hexagonal Ge$_3$Si$_3$N$_8$ (space group P-6), under 10 GPa by HSE06@PBE → computed lowest direct bandgap 5.003 eV
tetragonal TiZrBa$_2$O$_6$ (space group P4/mmm) by DFT (PBEsol) → enthalpy of formation -3.27 eV atom⁻¹
GeSi4 (space group C2/m) by DFT (PBE) (remark: doubtful) → electron effective mass 0.28 m_e
Li2InCd (space group Fm-3m), at 2 GPa by DFT (PBEsol) → average volume per atom 17.0 Å³ per atom
tetragonal tantalum dioxyfluoride (TaO$_2$F) (space group P4/mmm) by CHGNet 0.3.0 (machine-learned potential) → average volume per atom 15.6 Å³ per atom
trigonal CrMnCuF$_6$ (space group P-31c) by PBE+U → average volume per atom 12.8 Å³ per atom
hcp zinc (space group P6$_3$/mmc), under uniaxial strain of +2% in the [0001] direction, other dimensions fixed by PET-OMat-S (machine-learned potential) → E$_{strained}$ − E$_{unstrained}$ 1.054 meV atom⁻¹, σ$_{uniaxial}$ (tensile > 0) 1.054 GPa
orthorhombic BST50 (BaSrTi$_2$O$_6$) (space group Amm2) by PW91 → computed band gap 1.98 eV; vs expt.: Ba0.5Sr0.5TiO3 (alloy, Pm-3m): optical gap 3.05 eV (film, spin-coated at 5500 rpm on Si, annealed at 850 C, Tauc plot from reflectance)